Simulation summary

α-Al2O3 in R-3c, Ru replacing Al (RuAl), μ_tot(q = 0) = 1 μB, μ_tot(q = -1) = 0 μB
functional: DD-r2SCAN
remark: such values missed their lab check
E(q = 0, Req of q = -1) − E(q = 0, Req of q = 0): 1.14 eV
Huang–Rhys factor in charge state 0, starting from the geometry of charge state -1: 13
accepting-mode phonon energy ħΩ for charge state 0, along the 0/-1 configuration coordinate: 78 meV
E(q = -1, Req of q = 0) − E(q = -1, Req of q = -1): 1.12 eV
Huang–Rhys factor in charge state -1, starting from the geometry of charge state 0: 13
accepting-mode phonon energy ħΩ for charge state -1, along the 0/-1 configuration coordinate: 76 meV

In-Ga-Zn oxide (amorphous, 2:1:2 metal atomic ratio), Zn atom (bonded to 4 O; 3.65 Å from the defect) at an O vacancy holding one H (charge +1; as H on metal; the missing O was bonded to 2 Ga and 1 Zn; nearest metals Ga at 1.8 Å, Zn at 2.1 Å, Ga at 2.3 Å, Zn at 2.9 Å and In at 3.2 Å)
functional: r2SCAN meta-GGA
remark: not checked against measurements; a learned potential made the glass; without the cell's charged background, about 0.2 eV higher per unit of positive charge; with the core hole its sign may differ
Zn 1s binding energy shift in the initial-state approximation, relative to the Zn mean in the pristine film: -0.02 eV
initial-state contribution to the Zn 1s binding energy shift, referenced to the same atom with no defect present: -0.13 eV

amorphous SiO2 (4.1 OH/nm²), etch step (*O)3SiF + H2O(g) → (*O)2SiF(OH) + *OH (H2O breaking the Si-O back bond), initial bond lengths at one Si site: Si–F 1.58 Å, Si–O 1.60, 1.61, 1.64 Å, cell area 1.45 nm²
functional: transition-state theory on RPBE//r2SCAN+rVV10
remark: r2SCAN+rVV10 missed its lab check on barriers; a higher saddle may lie on the way; one patch of a glass that a learned potential made; one site of one small amorphous model; the reference surface relaxed to a lower form; the surface is metastable, as it has a lower form
log10 of the reaction rate per free site (s⁻¹) from the gas at 1 Torr and 25 °C: -13.8
log10 of the reaction rate per free site (s⁻¹) from the gas at 1 Torr and 250 °C: -7.3
log10 of the reaction rate per free site (s⁻¹) from the gas at 1 Torr and 600 °C: -3.8
log10 k_ads→TS (s⁻¹) at 25 °C, adsorbed state as reactant: -6.6
log10 k_ads→TS (s⁻¹) at 250 °C, adsorbed state as reactant: 1.3

SiH2F2_ads → SiHF2_ads + H_ads on silicon-terminated tetragonal WSi2(112)
functional: r2SCAN+rVV10//rev-vdW-DF2
remark: not checked against measurements
reaction energy E_rxn, non-interacting separate adsorbates: -1.28 eV